Simulation summary

DFT (r2SCAN) run on MgAl10O16 [R3m] finished: lattice thermal conductivity in its best direction at 300 K by the Boltzmann equation in r2SCAN = 26.06 W/(m K)
hybrid DFT (HSE06) run on Sr5Sb2O2 [Ima2] finished: calculated least direct gap = 2.04 eV
hybrid DFT (HSE06) run on ScTe2 [C2/m] finished: calculated least direct gap = 0.74 eV
Boltzmann equation in r²SCAN run on Sr3Ge2O7 [I4/mmm] finished: share of the lattice thermal conductivity that is tunnelling between modes at 300 K by the Boltzmann equation in r2SCAN = 7.00 %, ratio of the best direction's lattice thermal conductivity to the worst's at 300 K by the Boltzmann equation in r2SCAN = 1.75, lattice thermal conductivity in its worst direction at 300 K by the Boltzmann equation in r2SCAN = 5.18 W/(m K), mean width of the phonons, as a share of their frequency, at 300 K by the Boltzmann equation in r2SCAN = 2.50 %, mean lattice thermal conductivity in r2SCAN at 300 K = 7.78 W/(m K)
DFT (r2SCAN) run on calcium ferrite-type magnesium aluminum oxide [Pnma], (001) slab finished: ionization potential = 7.2 eV
DFT (r2SCAN) run on MoGeSi [P4/nmm] finished: resistivity at 300 K of a square wire 8 nm wide in r2SCAN = 34.7 μΩ cm
r²SCAN's bands fitted to HSE06's (with spin-orbit coupling) run on As2TeSe2 [C2/m] finished: band gap of the bands used, in HSE06 with spin-orbit coupling = 0.91 eV
DFT (r2SCAN) run on Th5SiS4 [Immm] finished: bulk modulus = 114 GPa
Meep, on r²SCAN run on MoAl12 [Im-3] finished: wire-grid extinction ratio at 248 nm = 25.1 dB, wire-grid transmittance at 248 nm = 62 %
Meep, on r²SCAN run on Y2Cu2Hg [Cmmm] finished: wire-grid extinction ratio at 365 nm = 24.5 dB, wire-grid transmittance at 365 nm = 65 %
r²SCAN+rVV10 run on CoAsS [P213], (201) surface, no spin finished: surface energy = 1.9 J/m²
AMSET without the carriers' screening of phonons (r²SCAN's bands fitted to HSE06's, with spin-orbit coupling) run on chalcopyrite zinc silicon arsenide [I-42d] finished: share of polar phonons in the pure crystal's scattering of holes at 600 K = 89 %, ratio of the best axis's peak power factor with holes at 600 K by AMSET to the worst axis's at that doping = 1.1, peak power factor with holes at 600 K by AMSET along the best axis = 41.6 μW/(cm K²), conductivity with 10¹⁹ holes per cm³ at 600 K by AMSET = 119 S/cm, mobility with 10¹⁹ holes per cm³ at 600 K by AMSET = 74 cm²/(V s)
DFT (r2SCAN) run on KMgAsO4 [Pna21], (100) slab finished: surface energy = 0.5 J/m²
hybrid DFT (HSE06) run on Ba3In2P4 [C2/c] finished: lattice thermal conductivity in its best direction at 300 K by the Boltzmann equation in HSE06 = 1.37 W/(m K)
r²SCAN+rVV10 run on Cu2InGaTe4 [I-4] finished: shear modulus = 24 GPa, Young's modulus = 64 GPa
DFT (r2SCAN) run on AlHf4N3 [P63/mmc] finished: shear modulus = 135 GPa, Young's modulus = 333 GPa